PET-MAD-S 1.6 (machine-learned potential) predicts that rhombohedral In2GaAl2As5 (R3m, #160) has a cell volume per atom of 25.1 Å3/atom.
DFT-LDA predicts that tetragonal IrAgRuAl9 (P4mm, #99) has a cell volume per atom of 14.5 Å3/atom.
r2SCAN+rVV10 gives trigonal NbW2S6 (P-3m1, #164) (pressurized to 3 GPa) a cell volume per atom of 17.5 Å3/atom.
r2SCAN+D3(BJ) gives SnZnO2 (Pm) (at 8 GPa) a cell volume per atom of 13.2 Å3/atom.